Computed values

- cubic GaAs(110)/tetragonal ZnSnAs2(110) heterointerface: r²SCAN+rVV10 with dielectric-dependent hybrid r²SCAN band edges (remark: not checked against measurements) valence band step from ZnSnAs2 to GaAs -0.16 eV, conduction band step from ZnSnAs2 to GaAs 0.57 eV
- tetragonal Pb2ZrTiO6(110) [perovskite (100)]/tetragonal Ga2AsP(100) [zincblende (110)] stack: r²SCAN+rVV10 work of separation 0.91 J/m2, shortest distance across the interface 1.89 Å, interface dipole barrier -1.74 eV
- orthorhombic AlInN2(100) [wurtzite (11-20)]/tetragonal LuVO4(110) stack: r²SCAN+rVV10 work of separation 1.78 J/m2, shortest distance across the interface 1.78 Å, interface dipole barrier 0.68 eV
- BaTiO3/SrZr0.5Hf0.5O3 on BaTiO3(001): a dielectric-dependent hybrid+SOC (remark: this method failed a lab check: barrier for electrons) conduction band step from BaTiO3 to SrZr0.5Hf0.5O3 2.108 eV
- TiN(001) on orthorhombic perovskite-structured LaScO3(100): r²SCAN+rVV10 with HSE06 band edges Schottky barrier height for electrons 1.64 eV
- bilayer with ZrS2 on top of SnSe: r²SCAN+rVV10 with HSE06 band edges (remark: unreliable, as it has next to no gap; this method failed a lab check: barrier for holes) valence band step from ZrS2 to SnSe 1.708 eV
- monoclinic Ba2TiO4(001)/rhombohedral Ba2NF(10-14) stack: r²SCAN+rVV10 work of separation 0.66 J/m2, shortest distance across the interface 2.66 Å, interface dipole barrier -0.28 eV
- monoclinic Y2SiO5(10-1)/rhombohedral CuAlO2(01-12) heterointerface: r²SCAN+rVV10 with HSE06 band edges valence band step from CuAlO2 to Y2SiO5 -2.28 eV, conduction band step from CuAlO2 to Y2SiO5 0.78 eV